compound  space group  system  functional  result
Ta₅W₄  P3̄m1, No. 164  -  r²SCAN+SOC  D(E) averaged from about 0.2 eV below to about 0.2 eV above E_F 0.818 states/eV per atom
Zr₂NiP  Amm2, No. 38  -  DFT (LDA)  D(E) averaged from about 0.2 eV below to about 0.2 eV above E_F 0.801 states/eV per atom; average electron speed at the Fermi level 2.662 10⁵ m/s
HfPtNiCu  Pmmm, No. 47  -  hybrid DFT (HSE06)  D(E) averaged from about 0.2 eV below to about 0.2 eV above E_F 0.488 states/eV per atom; average electron speed at the Fermi level 4.388 10⁵ m/s
Lu2ZnSb  Amm2  -  rSCAN  D(E) averaged from about 0.2 eV below to about 0.2 eV above E_F 0.548 states/eV per atom; average electron speed at the Fermi level 4.292 10⁵ m/s
MoPt₂  Immm, No. 71  +1.6% biaxial strain in the (100) plane, other dimensions held  HISS  D(E) averaged from about 0.2 eV below to about 0.2 eV above E_F 0.474 states/eV per atom; average electron speed at the Fermi level 6.730 10⁵ m/s; energy relative to the unstrained structure 17.51 meV atom⁻¹; mean biaxial stress (tension positive) 11.41 GPa
Ta₃In₃Al₂  P6̄2m, No. 189  -  DFT (r2SCAN)  D(E) averaged from about 0.2 eV below to about 0.2 eV above E_F 0.455 states/eV per atom
L10 NbIr  -  -0.5% uniaxial strain along [100]  DFT (r2SCAN)  D(E) averaged from about 0.2 eV below to about 0.2 eV above E_F 0.771 states/eV per atom; average electron speed at the Fermi level 6.454 10⁵ m/s; energy relative to the unstrained structure 0.485 meV atom⁻¹; longitudinal stress in uniaxial tension (+) or compression (−) -1.990 GPa
Ti₃Si₅  P6̄2m, No. 189  -  MS0  D(E) averaged from about 0.2 eV below to about 0.2 eV above E_F 0.510 states/eV per atom
Ta₄CuGa  I422, No. 97  -  hybrid DFT (HSE06)  D(E) averaged from about 0.2 eV below to about 0.2 eV above E_F 0.417 states/eV per atom
CaZr2Ag2  I4/mmm  -  r²SCAN+SOC  D(E) averaged from about 0.2 eV below to about 0.2 eV above E_F 1.039 states/eV per atom
BaPdGeSi₂  I4mm, No. 107  -  DFT-PBEsol  D(E) averaged from about 0.2 eV below to about 0.2 eV above E_F 0.336 states/eV per atom; Hill-averaged shear modulus G_H 49.26 GPa; polycrystalline Young's modulus (Hill) 124.1 GPa; elastic modulus C11 148.6 GPa; elastic modulus C12 55.28 GPa; elastic modulus C13 56.59 GPa
Ti2N  P-3m1  -  DFT (r2SCAN)  D(E) averaged from about 0.2 eV below to about 0.2 eV above E_F 0.949 states/eV per atom; average electron speed at the Fermi level 2.356 10⁵ m/s
Ta₃AuZn₂  P4/mmm, No. 123  on the lattice of Ta3CuZn2  r²SCAN-L  D(E) averaged from about 0.2 eV below to about 0.2 eV above E_F 0.462 states/eV per atom
Ge₂Si₂C  R3m, No. 160  -  DFT (r2SCAN)  D(E) averaged from about 0.2 eV below to about 0.2 eV above E_F 0.101 states/eV per atom
RhCu3  Pmm2  -  HISS  D(E) averaged from about 0.2 eV below to about 0.2 eV above E_F 0.461 states/eV per atom
In₂AlP₂As  P3̄m1, No. 164  -  PBEsol+D3  D(E) averaged from about 0.2 eV below to about 0.2 eV above E_F 0.448 states/eV per atom